HSE06 run on CaSrSi (F4̄3m, cubic), (110) facet, 7.8 Å thick film finished: E_vac − E_CBM = 2.97 eV
r²SCAN run on cubic calcium fluoride, (311) facet, 4.9 Å thick film finished: E_vac − E_CBM = 0.93 eV
HSE06 run on In₃PSb₂ (Cm, monoclinic), (010) facet, 13.4 Å thick film finished: E_vac − E_CBM = 3.85 eV
LDA run on MgVI4 (P2/m), sheet, 1 layer finished: E_vac − E_CBM = 3.91 eV
GGA-PBEsol run on AlInPSb (P3m1, trigonal), (112̄0) facet, 6.4 Å thick film finished: E_vac − E_CBM = 4.44 eV
rSCAN run on scheelite-type cesium pertechnetate (I4₁/a, tetragonal), (001) facet, 13.9 Å thick film finished: E_vac − E_CBM = 3.74 eV
WC run on VGeO4 (I41md), (110) surface, 6.6 Å film finished: E_vac − E_CBM = 5.34 eV
r2SCAN+rVV10 run on Mo₂W₃S₁₀, sheet finished: E_vac − E_CBM = 4.19 eV
LDA run on NiMn₂O₈ (P3̄, trigonal), sheet, 3L finished: E_vac − E_CBM = 7.44 eV
GGA-PBEsol run on BiSn₂SbTe₅ (Cm, monoclinic), (010) facet, 6.2 Å thick film finished: E_vac − E_CBM = 3.77 eV
GGA-PBEsol run on SnCdO₂ (P2₁/m, monoclinic), (100) facet, 11.9 Å thick film finished: E_vac − E_CBM = 3.25 eV
r²SCAN run on Cd₂NaKSb₂ (P3̄m1, trigonal), (112̄0) facet, 4.8 Å thick film finished: E_vac − E_CBM = 2.69 eV
LDA run on Sn₂ZrHfS₈ (I4̄m2, tetragonal), (100) facet, 4.2 Å thick film finished: E_vac − E_CBM = 4.50 eV
HSE12s run on BiAuTe (P2₁3, cubic), (001) facet, 6.9 Å thick film finished: E_vac − E_CBM = 4.33 eV
HSE06 run on Ba4CaTe5, (11-20) film, about 10 Å thick ({110} on the underlying cubic axes), with Sr for the outermost Ba finished: E_vac − E_CBM = 2.46 eV
LDA run on Ga2AlB2P5 (Cm), (010) surface, 7.1 Å film finished: E_vac − E_CBM = 4.73 eV